Simulation summary

diamond(111), with one H on each top C atom, ordered monolayer of the alkene C20H40 (C-H* + R-CH=CH2 → C-CH2CH2R*, R = octadecyl), 4.56 molecules per nm², 1 per cell; rev-vdW-DF2 (remark: not checked against measurements); SAM formation energy per molecule vs the unfunctionalized surface and gas-phase precursor (negative if exothermic): -1.84 eV; area-normalized reaction energy with respect to the uncoated substrate and the vapor (negative values favorable): -8.4 eV/nm²